Computed values

## HfWCN (space group P3m1), B substituting for C, 1 in 9
PBEsol results
remark: doubtful: it includes the strain energy of another functional's geometry
substitution energy E_sub: 1.10 eV

## demicheleite-(I) (BiSI) (space group Pnma), Se-on-I substitution (Se_I), 1 in 8
MACE-MPA-0+D3(BJ) (machine-learned potential) results
substitution energy E_sub: 1.34 eV

## MoGeSi (space group I4mm), W substituting for Mo, 1 in 9
PBE results
remark: doubtful: it includes the strain energy of another functional's geometry
substitution energy E_sub: 0.55 eV

## anticotunnite Na2S, Cd-on-Na substitution (Cd_Na) (3-fold site), 1 in 16
revPBE results
remark: doubtful: it includes the strain energy of another functional's geometry
substitution energy E_sub: 1.90 eV

## ordered AlAs0.875Sb0.125 (space group C2), Ga-on-Al substitution (Ga_Al) (site 2 of 4), 1 in 16
r²SCAN+rVV10 results
substitution energy E_sub: 0.29 eV

## ordered W0.5Mo0.5Te2 (space group P-6m2), Ta-on-W substitution (Ta_W), under -1.6% of biaxial strain in the (0001) plane, 1 in 4
rev-vdW-DF2 results
substitution energy E_sub: -0.60 eV

## tetragonal WSi2 (space group I4/mmm), V substituting for W, under -1.2% of biaxial strain in the (001) plane, 1 in 9
PBEsol results
substitution energy E_sub: -0.45 eV

## InP, Se-on-P substitution (Se_P), 1 in 16
PBE results
substitution energy E_sub: 0.17 eV

## ordered Ge2.5Si0.5N4 (space group Pm), Bi-on-Ge substitution (Bi_Ge) (site 1 of 5), 1 in 10
PBEsol results
remark: doubtful
substitution energy E_sub: 4.74 eV

## ZnCdSiO4 (space group I212121), Al-on-Si substitution (Al_Si), 1 in 4
MACE-MPA-0 (machine-learned potential) results
substitution energy E_sub: 1.50 eV

## ordered Sn0.25Ge0.75 (space group P3m1), Sb-on-Ge substitution (Sb_Ge) (next to 4 Ge), 1 in 27
PET-OMAD-S (machine-learned potential) results
substitution energy E_sub: 0.31 eV

## CrV4Ta (space group F-43m), Nb-on-Ta substitution (Nb_Ta), 1 in 4
PET-OMat-S (machine-learned potential) results
substitution energy E_sub: 0.21 eV

## GaS, Br substituting for S in a sheet, 1 in 18
PBE results
remark: doubtful: it includes the strain energy of another functional's geometry
substitution energy E_sub: 1.65 eV

## ZrSi5N8 (space group I-4), vanadium-on-Si substitution (site 1 of 2), 1 in 10
PET-OMat-S (machine-learned potential) results
substitution energy E_sub: 0.95 eV

## Cd3Sc (space group P63/mmc), W-on-Sc substitution (W_Sc), 1 in 6
MACE-MPA-0 (machine-learned potential) results
substitution energy E_sub: 3.57 eV

## Si4C3Ge (space group P-43m), Ga-on-Si substitution (Ga_Si), 1 in 32
PBEsol results
remark: doubtful: it includes the strain energy of another functional's geometry
substitution energy E_sub: 0.86 eV

## Na4HgP2 (space group R-3m), Se substituting for P, 1 in 8
LDA results
substitution energy E_sub: -0.76 eV

## MoRe2O9 (space group Cmmm), P-on-O substitution (P_O) (site 3 of 4), 1 in 18
PBE results
substitution energy E_sub: 6.82 eV

## HfSTe (space group P-6m2), Cl substituting for S, 1 in 8
LDA results
remark: doubtful: it includes the strain energy of another functional's geometry
substitution energy E_sub: -0.64 eV

## alpha-Sn (space group Fd-3m), Si substituting for Sn, 1 in 32
optB88-vdW results
substitution energy E_sub: 0.52 eV

## Bi2O2S (space group I4/mmm), Cl-on-O substitution (Cl_O), 1 in 10
SevenNet-l3i5 (machine-learned potential) results
substitution energy E_sub: 2.17 eV

## GaAgKCsF6 (space group F-43m), Rb-on-Cs substitution (Rb_Cs), 1 in 4
PBE results
substitution energy E_sub: -0.08 eV

## AuSrSi3 (space group I4mm), As-on-Si substitution (As_Si) (5-fold site), 1 in 15
r2SCAN results
substitution energy E_sub: -0.12 eV

## MoTiN (space group C2/c), O-on-N substitution (O_N), 1 in 10
PBEsol results
substitution energy E_sub: -1.26 eV